{"compound": "β-Si3N4", "space_group": "P6_3/m, #176", "system": "(0001) facet, film 7.3 angstroms in thickness", "method": "DFT-PBE", "ionization energy [eV]": 5.76}